Computed values

formula  case  theory  remark  desorption energy of the gaseous product [eV]
α-cristobalite SiO2(101) slab terminated by 4.9 single Si–OH groups per nm² of surface  etch step (*O)3Si(OH) + H2O(g) + NH3(g) → (*O)2Si(OH)2 + *OH + NH3(g) (H2O breaking the Si-O back bond, with NH3 as the proton's relay), 1.63 nm² slab model  RPBE//r²SCAN+rVV10  not checked against measurements; a better way to the gas may need less  0.25